{"compound": "bare W(110)", "system": "trichloro(cyclopentadienyl)hafnium adsorbed on a full inhibitor layer of acetylacetone (enol) (bound by Hacac → C5H7O2* + ½ H2; 2.7 per nm²), less one molecule per cell,, 1.48 nm² cell, gas at 10 Pa", "method": "transition-state theory on optB88-vdW//r2SCAN+rVV10", "remark": "not checked against measurements; with estimated vibrations", "lg θeq for molecular adsorption at 250 °C, with no reactions considered": 0.0}
{"compound": "amorphous SiO2 film surface with an areal OH density of 4.1/nm²", "system": "Mo(CO)6 adsorbed on a full inhibitor layer of pivalic acid (bound by tBuCOOH + OH* → C5H9O2* + H2O; 2.8 per nm²), 1.45 nm² periodic slab, gas held at 10 Pa", "method": "transition-state theory on r2SCAN+rVV10", "remark": "not checked against measurements; one patch of a glass that a learned potential made; the slab has a lower form; with estimated vibrations", "lg θeq for molecular adsorption at 250 °C, with no reactions considered": -8.0}
{"compound": "NH2/NH-terminated amorphous Si3N4 (4.3 NH2/nm², 4.3 NH/nm²)", "system": "bis(ethylbenzene)molybdenum adsorbed on a full inhibitor layer of acetylacetone (enol) (bound by Hacac + NH2* → C5H7O2* + NH3; 3.4 per nm²), 1.16 nm² periodic slab, gas held at 10 Pa", "method": "transition-state theory on rev-vdW-DF2//r2SCAN+rVV10", "remark": "not checked against measurements; one patch of a glass that a learned potential made; the slab has a lower form; with estimated vibrations", "lg θeq for molecular adsorption at 250 °C, with no reactions considered": -8.3}
{"compound": "bare Ru(0001)", "system": "bis(2,4-dimethylpentadienyl)ruthenium adsorbed on a full inhibitor layer of bis(dimethylamino)dimethylsilane (bound by SiMe2(NMe2)2 → SiC6H17N2* + ½ H2; 1.9 per nm²), less one molecule per cell,, 1.57 nm² cell, gas at 10 Pa", "method": "transition-state theory on rev-vdW-DF2//r2SCAN+rVV10", "remark": "not checked against measurements; with estimated vibrations", "lg θeq for molecular adsorption at 250 °C, with no reactions considered": -10.2}